Formula & System & Functional & Remark & Result \\
\hline
reaction NiF* → Ni* + F* on Ni-terminated δ-Ni2Si(100) (axes b < a < c) & - & harmonic transition-state theory on rev-vdW-DF2 & this method missed its lab check on barriers; the saddle is mainly another motion than the bond's breaking & log10 k$_{fwd}$ (s⁻¹) at 200 °C 11.1; log10 k$_{fwd}$ (s⁻¹) at 300 °C 11.4; log10 k$_{fwd}$ (s⁻¹) at 400 °C 11.6; log₁₀(k_−1/s⁻¹), reverse step, per site with θ = 1 for each reacting adsorbate, T = 300 °C 6.2 \\
gas-phase reaction of a free electron with CF$_{3}$OCF=CF$_{2}$ to produce the negative ion CF$_{3}$OCCF$_{2}$⁻ and one F atom & parent molecule: perfluoro(methyl vinyl ether) & B2GP-PLYP-D3(BJ)//ωB97X-D3(BJ) & not checked against measurements & thermochemical threshold E$_{th}$(0 K) 2.44 eV \\